Calculated properties

## wurtzite GaN (P63mc), Mn on Ga's site next to O on N's site, charge +1, spin 2, about Cs symmetry, nucleus: Ga with 4 N at 1.94 to 1.95 Å, 3.11 Å from the atom with the most spin, mean of 2 alike
PBEsol on HSE06 geometries results
⁶⁹Ga quadrupole coupling constant: 5.23 MHz
N↑ − N↓ in the atom's Voronoi cell: 0.015 electrons

## NbSi2 (P6_222, no. 180), C40 structure, in shear on (0001) along [01-10], other stresses relaxed
DFT (r2SCAN) results
relative change in shear-plane spacing at 24.5% shear strain: 1.8 %

## gaseous GaH(OMe), name: hydrido(methoxo)gallium
binary-encounter-Bethe (BEB) theory on G0W0 levels//ωB97X-D3(BJ) results
remark: not checked against measurements
electron ionization (EI) cross-section peak energy: 78 eV

## reaction Rh(CH2CHCH2)(CO)2* → Rh(CH2CCH2)(CO)2* + H* on Si-terminated MnP-type RhSi(011) (axes b < a < c) precovered with 7.6 CH3 per nm², 1.58 nm² cell
harmonic transition-state theory on optB88-vdW//rev-vdW-DF2 results
remark: the same calculation in rev-vdW-DF2 missed its lab check on clean surfaces' barriers; the barrier may be far too high, as the path may not begin at the reactant's lowest pose; the layer rearranges into a higher form than its reference, and a lower one may exist; the search may have missed a lower arrangement of the layer; the barrier may be too low, as DFT didn't follow the whole path; may be too fast, as any rise to the separated fragments isn't counted
log10 γ (reaction probability per gas-phase collision with the surface, no blocking by the layer, 300 °C): -18.2